NH3-promoted Si–O hydrolysis in water of Si(CH3)2(OH)-OSiH3 (a cluster model of low-k organosilicate glass), 1 M etchant, 3 more waters treated explicitly, associative channel | ωB97M-V/C-PCM//B3LYP-D4 (remark: this method missed its lab check) | Gibbs energy barrier at 25 °C (largest rise from the reactants or any minimum reached first): 85.8 kJ/mol | log10 of the Eyring rate per bond in s⁻¹ (25 °C, 1 mol/L of etchant): -2.2
OH⁻-induced splitting of In(OH)2(H2O)-PH2 (InP model cluster) at its In–P bond under aqueous conditions, 1 M etchant, +6 explicit H2O, hydrolytic cleavage | ωB97M-V/SMD//B3LYP-D4 (remark: this method missed its lab check; the metal has fewer neighbors than in many solids, so may react far more easily than its film; the metal may hold too few waters; ωB97M-V's barriers on metals are below measured ones) | Gibbs energy barrier at 25 °C (largest rise from the reactants or any minimum reached first): 99.3 kJ/mol | log10 of the Eyring rate per bond in s⁻¹ (25 °C, 1 mol/L of etchant): -4.6
HF2⁻-induced splitting of SiF3-N(CH3)SiH3 (SiCN model cluster) at its Si–N bond under aqueous conditions, 1 M etchant, 3 more waters treated explicitly, associative channel | ωB97M-V/SMD//B3LYP-D4 (remark: this method missed its lab check; ωB97M-V's Si-N barriers are far below those from measured etch rates) | Gibbs energy barrier at 25 °C (largest rise from the reactants or any minimum reached first): 28.2 kJ/mol | log10 of the Eyring rate per bond in s⁻¹ (25 °C, 1 mol/L of etchant): 7.9 | log10 of the second-order Eyring rate constant per bond in L mol⁻¹ s⁻¹ (25 °C, dilute limit): 7.9
aqueous cleavage of the Ge-O bond of Ge(GeH3)(OH)2-OGeH3 (a cluster model of germanium's native oxide) by H2O2 (keeping its O-O bond), 1 M etchant, 3 more waters treated explicitly, associative channel | ωB97M-V/C-PCM//B3LYP-D4 (remark: this method missed its lab check) | Gibbs energy barrier at 25 °C (largest rise from the reactants or any minimum reached first): 76.3 kJ/mol | log10 of the Eyring rate per bond in s⁻¹ (25 °C, 1 mol/L of etchant): -0.6
the aqueous cleavage of the Mo-O bond of MoO2(OH)-OMoO2OH (a cluster model of MoO3) by HF, no further explicit waters, etchant at 1 mol/L, a path on which the metal first binds the new group | PBE0-D3(BJ)/SMD//B3LYP-D4 (remark: this method missed its lab check; the metal has fewer neighbors than in many solids, so may react far more easily than its film; the metal may hold too few waters; ωB97M-V's barriers on metals are below measured ones; forms with a further bridge, which can be much lower, were left out) | Gibbs energy barrier at 25 °C (largest rise from the reactants or any minimum reached first): 40.9 kJ/mol | log10 of the Eyring rate per bond in s⁻¹ (25 °C, 1 mol/L of etchant): 5.6
HF-mediated scission, with H3O⁺ present, of the Ge-Ge σ bond in GeH2(OH)-GeH3 in water (cluster model of germanium), adduct-free direct pathway, 1 M etchant as a preformed complex, 3 added explicit waters | ωB97M-V/SMD//B3LYP-D4 (remark: this method missed its lab check; ωB97M-V's barriers for Ge and SiGe are far above those from measured etch rates) | Gibbs energy barrier at 25 °C (largest rise from the reactants or any minimum reached first): 153.9 kJ/mol | log10 of the Eyring rate per bond in s⁻¹ (25 °C, 1 mol/L of preassociated etchant): -14.2
the aqueous oxidation of the Si-H bond of Si-H at a corner of a ten-atom cage cut from silicon and capped with H, as on a (111) face (a cluster model of silicon) by peracetic acid, 3 further explicit waters, etchant at 1 mol/L, an alternative to the lowest path found, multistep oxidation | PBE0-D3(BJ)/SMD//B3LYP-D4 (remark: this method missed its lab check) | Gibbs energy barrier at 25 °C (largest rise from the reactants or any minimum reached first): 123.1 kJ/mol
In-N bond cleavage of InF2(H2O)-NHIn(OH)2(H2O) by aqueous H2O2 on a path conserving the O-O bond of H2O2, with InF2(H2O)-NHIn(OH)2(H2O) a cluster model of InN, extra explicit waters: 3, etchant: 1 M, path: new group binds to the metal first | r2SCAN-D4/SMD//B3LYP-D4 (remark: this method missed its lab check; the metal has fewer neighbors than in many solids, so may react far more easily than its film; the metal may hold too few waters; ωB97M-V's barriers on metals are below measured ones; forms with a further bridge, which can be much lower, were left out) | Gibbs energy barrier at 25 °C (largest rise from the reactants or any minimum reached first): 64.0 kJ/mol | log10 of the Eyring rate per bond in s⁻¹ (25 °C, 1 mol/L of etchant): 1.6
HCl-induced cleavage of the Sn-O bond in the Sn(OH)3-OIn(OH)2(H2O) cluster model of an In, Ga, Zn or Sn oxide (e.g. IGZO or ITO), in aqueous solution, 3 additional explicit water molecules, 1 M preassociated etchant, incoming ligand binds to the metal first | ωB97M-V/C-PCM//B3LYP-D4 (remark: this method missed its lab check; the metal has fewer neighbors than in many solids, so may react far more easily than its film; the metal may hold too few waters; ωB97M-V's barriers on metals are below measured ones; forms with a further bridge, which can be much lower, were left out) | Gibbs energy barrier at 25 °C (largest rise from the reactants or any minimum reached first): 41.4 kJ/mol | log10 of the Eyring rate per bond in s⁻¹ (25 °C, 1 mol/L of preassociated etchant): 5.5
HF-mediated scission of the Si–O bond of Si(CF3)(OH)2-OSiH3, a cluster model of a low-κ film or a silane monolayer, in water, with 3 extra explicit water molecules and 1 M etchant, via an associative route other than the lowest route identified | r2SCAN-D4/SMD//B3LYP-D4 (remark: this method missed its lab check) | Gibbs energy barrier at 25 °C (largest rise from the reactants or any minimum reached first): 29.2 kJ/mol
the aqueous cleavage of the Si-C bond of Si(OH)3-CH3 (a cluster model of a low-k organosilicate) by acid hydrolysis with H3O⁺, 2 further explicit waters, etchant at 1 mol/L, dissociative path | DLPNO-CCSD(T)/CBS//B3LYP-D4 plus ωB97M-V/SMD solvation (remark: this method missed its lab check; probably too high, as the hydronium must stay beside the bond) | Gibbs energy barrier at 25 °C (largest rise from the reactants or any minimum reached first): 170.8 kJ/mol | log10 of the Eyring rate per bond in s⁻¹ (25 °C, 1 mol/L of etchant): -17.1
oxidation of SiF3-H at the Si-H bond by aqueous H2O2 in the presence of NH3, 1 mol dm⁻³ preassociated etchant, 3 further water molecules treated explicitly, oxidation in more than one elementary step | r2SCAN-D4/SMD//B3LYP-D4 (remark: this method missed its lab check) | Gibbs energy barrier at 25 °C (largest rise from the reactants or any minimum reached first, even off the path): 33.9 kJ/mol | log10 of the Eyring rate per bond in s⁻¹ (25 °C, 1 mol/L of preassociated etchant): 6.9